First-principles data

PBEsol run on MnAuCuAl [F4̄3m] finished: lattice constant a = 6.092 Å, density = 10.06 g/cm³, mean distance to the nearest neighbour = 2.638 Å, shortest distance between two atoms = 2.638 Å
r²SCAN run on TaNbMoRh [F4̄3m], Mo_Ta× center, 32-atom cell finished: mean outward shift of the defect site's first shell of neighbours = 0.048 Å, largest shift of a host atom = 0.101 Å
r²SCAN run on ScTiCu4Al2 [P4/mmm] finished: density of states within about 0.4 eV of the Fermi level = 0.300 states/eV per atom
HSE12s run on FrCsH₂O₂ [Cm] finished: calculated band gap = 4.9 eV
r²SCAN run on HfPdSi [Pnma], Ta_Hf center, 1 in 16 finished: substitution energy = 1.2 eV
r²SCAN+SOC run on TaWMo2 [Imm2] finished: density of states within about 0.2 eV of the Fermi level = 0.409 states/eV per atom, mean Fermi velocity = 7.368 10⁵ m/s
r²SCAN run on In₃Ga₅Sb₈ [Pmm2], Ga_In× center (site 3 of 3), 32-atom cell finished: mean outward shift of the defect site's first shell of neighbours = -0.125 Å, largest shift of a host atom = 0.129 Å
optB88-vdW run on Sc₄RhPd₂In [R3̄m] finished: density of states within about 0.4 eV of the Fermi level = 0.688 states/eV per atom